SnHf2S6 (space group P-31m, no. 162), isolated sheet, 2 monolayers / HSE06+D3 / electron effective mass m* 0.36 m_0
(110) Heusler InPd2Mn surface, 4.5 Å slab / r²SCAN / net spin moment 1.20 Bohr magnetons per atom
(101) Nb5Ta4Ti surface (space group P4/mmm, no. 123), 9.6 Å slab / MGGAC / work function 3.74 eV
RaSr2F6 (space group I4/mmm), neutral H interstitial, 36-atom cell / r²SCAN+D4 / total spin magnetic moment of the cell 1 μ_B / maximum atom-resolved spin moment 0.834 μ_B
SrAu2Al2, (100) film, about 9 Å thick (on the ordered crystal's own axes) / HISS+SOC / computed Eg 0.00 eV
(11-20) HgCd4S2Se3 surface (space group R3m, no. 160), 8.5 Å slab / r²SCAN / surface energy per unit area 0.33 J/m^2
SnZrGeSiO8 (space group Pm, no. 6) / GGA-PBEsol / E_f -2.32 eV/atom
(010) Ag4SiSe4 surface (space group Cm, no. 8), 13.2 Å slab / HISS / EA 5.51 eV
(110) ZnCu4Mg5 surface (space group P4/mmm, no. 123), 8.8 Å slab / GGA-PBEsol / mean density of states in a window of roughly ±0.2 eV centred on EF 0.327 states/eV per atom
Ge6SSeTe4 (space group P1, no. 1), neutral Ge vacancy (V_Ge) (next to 1 S and 5 Te), 24 atoms per supercell / r²SCAN / mean outward displacement of first-shell atoms from the defect site 0.002 Å / maximum host-atom displacement 0.615 Å
NiRuCa2Ge2 (space group P-4m2, no. 115), neutral Ge-on-Ru antisite (Ge_Ru), 24-atom cell, chemical potentials of the pure elements / r²SCAN / ΔEf 0.73 eV
(110) ZnAuZr2 surface (space group P4/mmm, no. 123), 8.7 Å slab / r²SCAN+SOC / mean density of states in a window of roughly ±0.2 eV centred on EF 1.073 states/eV per atom
(101) In4CuNi surface (space group P4/mmm, no. 123), 7.1 Å slab / r²SCAN / surface energy per unit area 0.90 J/m^2
LaTlSeTe (space group R3m) / GGA-PBEsol / wavenumber of the lowest-lying optical phonon at the Brillouin zone centre (negative if imaginary) 45.16 cm-1
(010) GaIn2P2Sb surface (space group Cm, no. 8), 6.3 Å slab / r²SCAN / valence band maximum below the vacuum level 5.15 eV
In4GaAsSb4 (space group R3m), neutral Sb vacancy (site 2 of 4), 30-atom cell, from the pure elements / DFT-LDA (remark: doubtful: it includes the strain energy of another functional's geometry) / ΔEf 2.54 eV
HgZn2CdSe3Te (space group Cm, no. 8) / SCAN0 (remark: doubtful: it includes the strain energy of another functional's geometry) / ΔH_mix relative to CdHg3Se3Te (R3m) and CdZn3Se3Te (R3m) 0.753 meV atom⁻¹
Sr3AsBi (space group Pmmn) / HSE / a 4.830 Å / length of lattice vector b 7.708 Å / lattice constant c 9.799 Å / density 4.978 g/cm³ / avg. NN distance rNN 3.191 Å / smallest interatomic separation 3.159 Å
BiPd6Ta (space group P4/mmm, no. 123), neutral Pd-on-Bi antisite (Pd_Bi), 32 atoms per supercell / HSE / mean density of states in a window of roughly ±0.4 eV centred on EF 0.343 states/eV per atom
Cu4Co (space group R-3m, no. 166) / GGA-PBEsol / S-wave velocity of the polycrystalline material 2.707 km/s / Debye characteristic temperature from elastic data 405.0 K
La2FeZnO6 (space group R-3), neutral O vacancy, 40-atom cell / PBEsol+DMFT / maximum dynamically screened moment of a d shell in the paramagnetic state 4.459 μ_B / largest instantaneous d-shell magnetic moment 4.518 μ_B
Mg3CdZnS3Se2 (space group Cm) / r²SCAN / E_f -1.28 eV/atom
Mn3NaO6 (space group C2/m, no. 12), S replacing O (S_O) (site 1 of 2), 1-in-18 replacement / r²SCAN / a 4.944 Å / length of lattice vector b 8.527 Å / lattice constant c 6.159 Å / mean dopant-site bond length (CN = 3) 2.270 Å / relative variation of the volume per atom 3.196 %
(100) Rb2GeClBr3 surface (space group Immm, no. 71), 12.9 Å slab / HSE / surface energy per unit area 0.12 J/m^2
Ta2Mo5 (space group R-3m), (10-11) surface, 7.6 Å film / PET-OMat-S (machine-learned potential) / surface energy per unit area 3.18 J/m^2
GaIn4As4Sb (space group Cm, no. 8), neutral As vacancy (V_As) (site 2 of 4), 30 atoms per supercell / vdW-DF2 / computed occupied-unoccupied gap 0.000 eV
TaVO4 (space group C2/m, no. 12) / HSE / a 12.59 Å / length of lattice vector b 3.830 Å / lattice constant c 6.647 Å
(10-10) InAg2Ca surface (space group P6_3/mmc, no. 194), 8.2 Å slab / GGA-PBEsol / work function 3.46 eV
cubic TiRb2F6, neutral Ti vacancy (V_Ti), 36 atoms per supercell / r²SCAN / mean outward displacement of first-shell atoms from the defect site -0.175 Å / maximum host-atom displacement 1.346 Å
GaZnTiZr (space group I-4m2, no. 119) / r²SCAN+D3(BJ)-ATM / mean density of states in a window of roughly ±0.2 eV centred on EF 0.735 states/eV per atom / Fermi velocity averaged over the Fermi surface 3.231 10⁵ m/s
MnRb3H5 (space group I4/mcm, no. 140) / PBEsol+SOC (remark: not the ground state) / maximum atom-resolved spin moment 4.124 μ_B / magnitude of the largest atomic orbital magnetic moment 0.000 μ_B
Sc2BiSbTe6 (space group Pm) / SevenNet-0+D3(BJ) (machine-learned potential) / bulk modulus B 42 GPa